{"compound": "CaAs", "space_group": "#189", "method": "r²SCAN+SOC", "remark": "The undoped crystal's own electrons and holes change the coefficient by 10 μV/K or more up to 10¹⁹ per cm³ at 300 K, up to 10²⁰ at 600 K and up to 10²⁰ at 900 K, and the second set's often at heavier doping and lower temperature too. Those values, of which some even have their sign reversed, hang on the gap, and on giving electrons and holes the same relaxation time. r2SCAN can close a real gap. HSE06 gives these bands a gap of 0.27 eV", "intrinsic S at T = 300 K (DOS scattering model) [μV K⁻¹]": -52, "intrinsic S at T = 600 K (DOS scattering model) [μV K⁻¹]": -55, "intrinsic S at T = 900 K (DOS scattering model) [μV K⁻¹]": -65}
{"compound": "PtGeS4", "space_group": "#12", "method": "r²SCAN+rVV10 and r²SCAN", "mean polar LO phonon energy [meV]": 31}